the exit-channel complex of the protolysis Rh(CH2CHCH2)3(g) + PH3(g) → Rh(CH2CHCH2)2(PH2)(g) + CH3CHCH2(g) (in the singlet electronic state) was studied in ωB97X-D3(BJ), where its Rh–C separation for the bond that undergoes scission in the reaction equals 2.22 angstrom, its Mayer bond order (MBO) of the Rh–C bond cleaved during the reaction equals 1.01, its H–P separation for the bond that undergoes scission in the reaction equals 4.23 angstrom, its Mayer bond order (MBO) of the H–P bond cleaved during the reaction equals 0.00, its Rh-P bond distance (bond that forms during the reaction) equals 2.36 angstrom and its Mayer bond order (MBO) of the Rh–P bond created during the reaction equals 0.90.